LuWO4 (P2/c, No. 13) (ε_biax = +2.4% in the (010) plane) was studied in r2SCAN, where its average volume per atom equals 12.0 Å³ per atom.
Within SCAN+rVV10, FrRbK2OCl2 (I4mm) is found to have an average volume per atom of 31.6 Å³ per atom.